α-cristobalite SiO2(101) with 4.9 single silanols per nm², band of the rock of CH2 bonded to C and N (mixed with the rock of CH3 bonded to C; the lower in wavenumber of 2 such; 2 modes per cell) at the reacting site after the step O-SiMe3* + SiH2(NEt2)2 → O-SiH2(NEt2)* + SiMe3(NEt2) (earlier: SiMe3(NMe2) binds at O-H and loses NMe2 as HNMe2), 1.6 nm² cell by DFT-PBEsol (remark: not checked against measurements; the product may have lower forms) → out-of-plane IR intensity per cell 4.7 km/mol